DFT results

[GLLB-SC] cubic BaTiO₃ [#221], uniaxial [001] strain of +2%: effective mass of electrons = 0.75 m₀; vs experimental value: BaTiO3 (P4mm): electron mass = 6.5 m_e (n-type)
[PBE+D3(BJ)] ordered Y₂S₁.₅Te₁.₅ [#160] (remark: doubtful: the gap is so narrow that the bands may be inverted): effective mass of electrons = 0.40 m₀
[DFT (PBEsol)] Ga5AlN2P4 [Cm], -1% uniaxial strain along [010] (remark: doubtful: the gap is so narrow that the bands may be inverted): effective mass of electrons = 0.12 m₀
[r2SCAN+rVV10] BiGe₂SbTe₅ [#156]: effective mass of electrons = 0.10 m₀
[vdW-DF-C09] SnBi₄Te₇ [#164], +3.6% equibiaxial strain in (0001), other strain components zero (remark: doubtful: the gap is so narrow that the bands may be inverted): effective mass of electrons = 0.12 m₀
[DFT (r2SCAN)] BAlAsN [#156]: effective mass of electrons = 0.26 m₀
[DFT (PBEsol)] Cs2PbO3 [Cmcm]: effective mass of electrons = 0.44 m₀
[DFT (PBE)] TiSiO₄ [#65]: effective mass of electrons = 0.83 m₀
[r2SCAN+rVV10] AlB₃N₄ [#12], (001)-plane biaxial strain: -1% (remark: doubtful: the cell may not be fully relaxed): effective mass of electrons = 0.97 m₀
[DFT (r2SCAN)] ordered PbS₀.₅Te₀.₅ [#25], (100)-plane biaxial strain: +1.5%: effective mass of electrons = 0.23 m₀
[r2SCAN+D3(BJ)] LiMgAlF₆ [#149]: effective mass of electrons = 0.57 m₀
[DFT (r2SCAN)] YScSi₂O₇ [#5]: effective mass of electrons = 1.92 m₀
[DFT (PBEsol)] K2CaC2O6 [R-3m]: effective mass of electrons = 0.92 m₀
[PBE+D3(BJ)] ordered Sn₀.₅Ge₀.₅AlO₃ [#146]: effective mass of electrons = 0.69 m₀
[AM05] SrAl₂ZrO₆ [#121]: effective mass of electrons = 1.26 m₀
[rev-vdW-DF2] BaGeF₄ [#129]: effective mass of electrons = 0.69 m₀
[GLLB-SC] YAl₃O₆ [#146]: effective mass of electrons = 0.46 m₀
[DFT (PBEsol)] AlB₃N₃P [#8], +3% equibiaxial strain in (001), other strain components zero (remark: doubtful): effective mass of electrons = 0.84 m₀
[WC] Al4P3As [R3m], -1% uniaxial strain along [11-20] (remark: doubtful): effective mass of electrons = 0.32 m₀
[optB88-vdW] ordered Hf₀.₅Zr₀.₂₅Ti₀.₂₅O₂ [#25], at 5 GPa (remark: doubtful: the differences between the cells may be largely numerical noise or rounding): effective mass of electrons = 1.28 m₀
[DFT (PBEsol)] perovskite NaZnF₃, (001)-plane biaxial strain: +1.5%: effective mass of electrons = 0.48 m₀
[DFT (PBE)] ordered Mg₀.₂₅Cd₀.₅Zn₀.₂₅Te [#156]: effective mass of electrons = 0.10 m₀
[DFT (PBE)] Ca₂TiSnO₆ [#123] (remark: doubtful): effective mass of electrons = 0.66 m₀
[DFT (PBEsol)] BaAl2SnO6 [R32], at 5 GPa (remark: doubtful: the gap is so narrow that the bands may be inverted): effective mass of electrons = 0.19 m₀
[r2SCAN+D3(BJ)] ordered Ge₀.₂₅Si₀.₇₅O₂ [#143]: effective mass of electrons = 0.62 m₀
[DFT (r2SCAN)] AlBAs₂ [#24], ε = -3% along [001], all other strain components zero: effective mass of electrons = 0.35 m₀
[DFT (r2SCAN)] Pb3HfTi2O9 [Cm] (remark: doubtful): effective mass of electrons = 1.02 m₀
[DFT (r2SCAN)] ordered W₀.₅Mo₀.₅O₃ [#35], uniaxial [001] strain of +3% (remark: doubtful): effective mass of electrons = 0.38 m₀
[PBE+D3(BJ)] HfSnSe₄ [#164] (remark: doubtful: the gap is so narrow that the bands may be inverted): effective mass of electrons = 0.36 m₀
[revPBE] BaAl₂HfO₆ [#123], at 7.5 GPa: effective mass of electrons = 0.53 m₀
[DFT (PBEsol)] ordered K₀.₅Na₀.₅BiHf₂O₆ [#25]: effective mass of electrons = 0.52 m₀
[DFT (PBE)] In2Y3Al3N8 [Pm]: effective mass of electrons = 0.21 m₀